DFT results

Calculations on a film of ZnSe(111)A on AgScSe2(0001) with r²SCAN+rVV10 yield a work of separation W_sep of 1.01 J/m^2, a minimum interfacial distance of 2.58 Å and an interface dipole of 0.946 eV.